## bare Pd(111) slab, Si atom (bonded to N and 3 C) of intact adsorbed SiMe3(NMe2), adsorbate coverage of 0.95 per nm²
r2SCAN on r2SCAN+rVV10 geometries results
atoms-in-molecules (AIM) charge on Si in the ground state: 2.84 e
final-state partial charge on Si from Bader analysis, including the charge of the core hole: 2.06 e
Bader electrons gained by the adsorbate upon core-hole creation (overestimates the charge transfer): 0.41

## Si₀.₅Ge₀.₅(100)-(2×1) slab whose dimer atoms each carry one H, surface Si atom (bonded to Si and 2 Ge, and to Si of the adsorbate; level with the adsorbate-free surface's top heavy atom) beside the adsorbed product of the step Si-H* + SiH(NMe2)3 → Si-SiH(NMe2)2* + HNMe2, adsorbate coverage of 0.82 per nm²
r2SCAN on r2SCAN+rVV10 geometries results
remark: one random arrangement of the alloy; the product may have lower forms
atoms-in-molecules (AIM) charge on Si in the ground state: 0.06 e
final-state partial charge on Si from Bader analysis, including the charge of the core hole: -1.06 e

## bare (0001)-oriented β-Si₃N₄ surface, surface Si atom (bonded to 3 N, and to F of the adsorbate; 0.4 Å below the adsorbate-free surface's top heavy atom) beside intact adsorbed hexafluorobutadiene, adsorbate coverage of 0.67 per nm²
r2SCAN on r2SCAN+rVV10 geometries results
remark: the surface is metastable, as it has a lower form; at best metastable, as a reacted form is lower
atoms-in-molecules (AIM) charge on Si in the ground state: 3.07 e
final-state partial charge on Si from Bader analysis, including the charge of the core hole: 2.98 e

## 4H-SiC [P63mc], Ti on Si's site next to interstitial C, 4H polytype, charge -2, on the Si site with 4 C at 1.88 to 1.89 Å and the C site with 4 Si at 1.88 to 1.90 Å, atom: Si with 5 C at 1.85 to 1.95 Å, 1.9 Å from the defect
r²SCAN results
QTAIM atomic charge of Si in the ground state: 2.79 e
Δq_Bader(Si) relative to the pristine bulk: 0.06 e

## amorphous SiO2 with 4.1 OH per nm², Si atom (in C2H5OSi; bonded to O, and to 3 O of the surface) of the adsorbed product of the step O-H* + (O)2Si(OEt)2* → (O)3Si(OEt)* + EtOH (earlier: Si(OEt)4 binds at O-H and loses OEt as EtOH, then the grafted group loses OEt as EtOH to another O-H), coverage 0.69 per nm²
r2SCAN on r2SCAN+rVV10 geometries results
remark: one small patch, and a learned potential made the glass; the surface is metastable, as it has a lower form; the product may have lower forms
atoms-in-molecules (AIM) charge on Si in the ground state: 3.21 e
final-state partial charge on Si from Bader analysis, including the charge of the core hole: 3.42 e
Bader electrons gained by the adsorbate upon core-hole creation (overestimates the charge transfer): 0.56

## hexagonal BN, B-Si pair (B_N–Si_B), at the measured lattice, charge -1, atom: Si with 2 N at 1.69 Å and 1 B at 1.75 Å, part of the defect
r²SCAN results
QTAIM atomic charge of Si in the ground state: 2.35 e

## clean C54 TiSi₂(001) surface, surface Si atom (bonded to 3 Ti, and to O of the adsorbate; 0.1 Å above the adsorbate-free surface's top heavy atom) beside reacted MoOCl4 (split into Cl2Mo (on Si and Ti), O (on Si and Ti) and 2 × Cl (on Ti)), adsorbate coverage of 0.64 per nm²
r2SCAN on r2SCAN+rVV10 geometries results
remark: the thin slab distorts; the surface is metastable, as it has a lower form; other products may be lower
atoms-in-molecules (AIM) charge on Si in the ground state: 0.43 e
final-state partial charge on Si from Bader analysis, including the charge of the core hole: -0.02 e